When InHgTeI (P3m1, no. 156) is calculated with rVV10, the bulk modulus is 23 GPa.
When PtBiSe (P213) is calculated with MS-PBEl (remark: doubtful: it includes the strain energy of another functional's geometry), the formation energy is -0.30 eV per atom.
We ran PET-OMat-S (machine-learned potential) on MnBa<sub>3</sub>N<sub>3</sub> (P6<sub>3</sub>/m, no. 176) and found that its formation energy is -0.72 eV per atom.
We ran BEEF-vdW on neutral V<sub>Po</sub> (5-fold site) in Lu<sub>2</sub>CaPo<sub>4</sub> (P2/m, no. 10) (28-atom host supercell, chemical potentials taken from the elemental phases) (remark: doubtful: it includes the strain energy of another functional's geometry) and found that its formation energy is 3.36 eV.
When MoO2Cl2 (phase not stated) is measured, the density is 3.31 g/cm³ (290 K). When molybdenum dichloride dioxide (Pmc2<sub>1</sub>, no. 26) is calculated with r2SCAN+rVV10, the lattice constant a is 7.896 Å, the lattice constant b is 3.923 Å, the lattice constant c is 7.710 Å, the density is 2.765 g/cm³, the mean distance to the nearest neighbour is 1.949 Å and the mean spacing of the layers is 7.896 Å.
When Ni<sub>2</sub>Sc<sub>2</sub>Se<sub>7</sub> (Fd-3m, no. 227) is calculated with vdW-DF, the density of states within about 0.4 eV of the Fermi level is 0.407 states/eV per atom.
We ran r2SCAN on SnAu<sub>4</sub>Ag (C2/m, no. 12) and found that its formation energy is -0.04 eV per atom.
When the (11-20) face of NiSr<sub>2</sub>Ge (R3m, no. 160) (t<sub>film</sub> = 10.5 Å) is calculated with TM (remark: doubtful: it includes the strain energy of another functional's geometry), the surface energy is 0.82 J/m².
We ran r2SCAN on Cr substituting for W in W2C (Pbcn) (1 in 16) and found that its lattice constant a is 4.703 Å, its lattice constant b is 6.049 Å, its lattice constant c is 5.186 Å, its mean distance from the doped site to its 3 nearest neighbours is 2.029 Å and its change in volume per atom is -1.174 %.
We ran PBEsol+U on Nb<sub>2</sub>Gd<sub>2</sub>PO<sub>7</sub> (P1, no. 1) (intermediate pair configuration) and found that its net spin moment of the cell is 28 μB and its largest spin moment on one atom is 6.853 μB.
We ran r2SCAN on neutral S<sub>Te</sub> (site 1 of 5) in Ge<sub>7</sub>S<sub>2</sub>Te<sub>5</sub> (Cm, no. 8) (56-site supercell) and found that its mean outward shift of the defect site's first shell of neighbours is -0.098 Å and its largest shift of a host atom is 0.209 Å.
We ran PET-MAD-S 1.6 (machine-learned potential) on the (010) face of AuScBaSe<sub>3</sub> (P2<sub>1</sub>/m, no. 11) (t<sub>film</sub> = 8.1 Å) and found that its surface energy is 0.53 J/m².
When undoped SiO2 (phase not stated) is measured, the band gap is 9.0 eV (indirect). We ran TASK on Ge substituting for Si (site 3 of 4) in SiO2 (P21/c) (1 in 16) and found that its computed widest gap near the Fermi level is 7.904 eV and its computed gap between filled and empty levels is 7.904 eV.
We ran LDA on the (110) face of PdCo<sub>2</sub>Sc<sub>3</sub> (P4/mmm, no. 123) (t<sub>film</sub> = 6.7 Å) and found that its magnetic moment is 0.00 μB per atom.
When BaNiGe2 (P21/m) is calculated with HSE06, the density of states within about 0.4 eV of the Fermi level is 0.446 states/eV per atom.
When the (10-10) surface of Ba2Pt3Zn6 (P-62m) (20.3 Å film) is calculated with HISS, the computed band gap is 0.00 eV.